compound & functional & d(C–H) at the transition state for the bond being cleaved [Å] & imaginary frequency of the transition state (magnitude, rigid slab) [1/cm] & net Bader charge on the adsorbate in the activated complex [e] & zero-point energy correction to the forward activation energy [eV] \\
\hline
the reaction CH2C(O)CHCC* → CHC(O)CHCC* + H* on Rh(100) & rev-vdW-DF2 & 1.57 & 902 & -0.76 & -0.16 \\